1. Sc4SiTe3 in P2/c: r²SCAN magnetic moment 0.0 Bohr magnetons per atom
2. ScF3 in P6/mmm: r2SCAN+rVV10 magnetic moment 0.0 Bohr magnetons per atom
3. CuGeAsS in R3m: HSE06+D3 magnetic moment 0.0 Bohr magnetons per atom
4. Y8GeSi7O28 in Cm: r2SCAN0 magnetic moment 0.0 Bohr magnetons per atom
5. CuBe15O16 in Cm: r²SCAN (remark: the magnetic order is undecided) magnetic moment 0.0 Bohr magnetons per atom
6. PbSn15S32 in R-3m: r2SCANh magnetic moment 0.0 Bohr magnetons per atom
7. NaLa(CO3)2 in Pmc21: HSE06 magnetic moment 0.0 Bohr magnetons per atom
8. Cu2GeS3 in Imm2: HSE06 magnetic moment 0.0 Bohr magnetons per atom
9. HfVO4 in C2/m: r²SCAN (remark: the magnetic order is undecided) magnetic moment 0.0 Bohr magnetons per atom
10. Zr3Sn in I-4: r²SCAN magnetic moment 0.0 Bohr magnetons per atom
11. ZrTi2O6 in Pbcn: HSE06 magnetic moment 0.0 Bohr magnetons per atom
12. Zn12Ti23SnO60 in Cm: r²SCAN magnetic moment 0.0 Bohr magnetons per atom
13. SrNiSn2 in Cmcm: r2SCAN+rVV10 magnetic moment 0.0 Bohr magnetons per atom
14. Cs2NiAs2 in Cmcm: r²SCAN magnetic moment 0.0 Bohr magnetons per atom
15. ordered AlSb0.5P0.5 in I-42d: r²SCAN magnetic moment 0.0 Bohr magnetons per atom
16. Sc3TeS in P21/m: r²SCAN magnetic moment 0.0 Bohr magnetons per atom
17. RbFe2Se3 in Cmcm: r²SCAN magnetic moment 0.0 Bohr magnetons per atom
18. CrRuP in Pnma: r²SCAN magnetic moment 0.0 Bohr magnetons per atom
19. La8Ga7CrO24 in P-1: HSE06 magnetic moment 0.1 Bohr magnetons per atom
20. Zr4NbTe4 in I4/m: r²SCAN magnetic moment 0.0 Bohr magnetons per atom
21. tetragonal GeS2 in I-42d: r2SCAN+rVV10 magnetic moment 0.0 Bohr magnetons per atom
22. Ga2SiTe in I-42d: r²SCAN magnetic moment 0.0 Bohr magnetons per atom
23. CaRhAs2 in Cmcm: r²SCAN magnetic moment 0.0 Bohr magnetons per atom
24. Nb4CoSi in P4/mcc: PBEsol magnetic moment 0.0 Bohr magnetons per atom
25. Tb5ZnS4 in I4/m: r²SCAN (remark: 4f moments left out) magnetic moment 0.0 Bohr magnetons per atom
26. Y6WO12 in R-3: r2SCAN+rVV10 magnetic moment 0.0 Bohr magnetons per atom
27. BaPr2NiO5 in Immm: r2SCAN+U+rVV10 (remark: 4f moments left out) magnetic moment 0.0 Bohr magnetons per atom
28. Bi7NbSb24S48 in Cm: r2SCAN+rVV10 (remark: the magnetic order is undecided) magnetic moment 0.0 Bohr magnetons per atom
29. Mg2TaN3 in Cmc21: r2SCAN+rVV10 magnetic moment 0.0 Bohr magnetons per atom
30. SrBi3 in Pm-3m: PBEsol magnetic moment 0.0 Bohr magnetons per atom
31. tetragonal zircon BiVO4 in I41/amd: r²SCAN magnetic moment 0.0 Bohr magnetons per atom
32. Sc3Ag4Al4 in Immm: r²SCAN magnetic moment 0.0 Bohr magnetons per atom